{"formula": "K2HgSnSe4 (potassium mercury tin selenide)", "sg": "I-42m", "case": "(100) facet, d_slab = 12.0 Å", "xc": "PET-MAD-S 1.6+D3(BJ) (machine-learned potential)", "specific surface energy [J m⁻²]": 0.35}
{"formula": "LaSeO3F(010) surface", "sg": "P2_1/m", "case": "d_slab = 11.1 Å", "xc": "HSE12s", "remark": "doubtful: it includes the strain energy of another functional's geometry", "specific surface energy [J m⁻²]": 0.40}